First-principles data

Within r2SCAN, Cu2MnSiS3Se (space group Cm) is found to have a formation energy from the elements of -0.67 eV atom⁻¹.
Within HSE06, AcLaTl2Te3Se (space group C2/m) is found to have a theoretical minimum direct band gap of 2.018 eV and a hole conductivity effective mass (directional harmonic mean) of 0.285 m0.